With RPBE ΔSCF on r2SCAN+rVV10 geometries, we obtain for a surface Ta atom (bonded to 5 N, and to O and C of the adsorbate; 0.6 Å below the adsorbate-free surface's top heavy atom; one of 2 alike) beside intact adsorbed Mo(CO)6 on distorted cubic TaN(100) without adsorbates (areal coverage of 0.65 per square nanometer) (remark: its lab check passed, but had no case like this; the thin slab distorts; the surface is metastable, as it has a lower form; the slab is probably too thin, so it may be 0.4 eV off) a Ta 4f7/2 binding energy shift relative to the substrate peak of 0.06 eV.